First-principles data

With r2SCAN+rVV10, we obtain for a surface Al atom (bonded to 4 O; 2.4 Å below the adsorbate-free surface's top heavy atom) beside reacted HfCl4 (split into Cl3Hf (on Al and O) and Cl (on Al)) on bare a-Al₂O₃ (surface concentration Γ = 0.90 nm⁻²) (remark: one small patch, and a learned potential made the glass; other products may be lower) a shortest Al–O bond of 1.73 Å and a largest bond length d(Al–O) of 1.80 Å.